When the reaction Si-C + H2 → Si-H + H-C of one molecule with one Si-C bond in amorphous hydrogenated silicon carbide (a-SiC:H) containing 42 at.% hydrogen (Si40C44H60 model) (attack at Si in 4-fold C coordination, breaking a typical 1.88 Å bond to C, which has 2 H and 2 Si nearest neighbors and bond angles of 107°, 108° and 111° with that bond) is calculated with PBE0-D3(BJ) on r2SCAN+rVV10 geometries (remark: not checked against measurements; the glass is a bond-switching model), the relative energy ΔE of the reactant complex (free gas + empty glass = 0) is -0.13 eV.

We ran r2SCAN+rVV10 on the reaction Si-O + H2S → Si-SH + H-O of one molecule with one Si-O bond in organosilicate glass (SiCOH) with two methyl groups to three Si (modelled as Si27C18O45H54) (at one 1.63 Å bond picked as typical, with the attacked Si bonded to 3 O and 1 C, and the leaving O to 2 Si at an angle of 148° to the bond) (remark: not checked against measurements; the glass is a bond-switching model) and found that its relative energy ΔE of the reactant complex (free gas + empty glass = 0) is -0.03 eV.

When the reaction Si-N + H2O → Si-OH + H-N of one molecule with one Si-N bond in hydrogenated amorphous silicon carbonitride (SiCN:H) with 39% H (modelled as Si36N22C28H54) (at one 1.79 Å bond picked for a low product, with the attacked Si bonded to 4 N, and the leaving N to 3 Si at angles of 112° and 127° to the bond) is calculated with rev-vdW-DF2 on r2SCAN+rVV10 geometries (remark: not checked against measurements; the glass is a bond-switching model), the relative energy ΔE of the reactant complex (free gas + empty glass = 0) is 1.21 eV.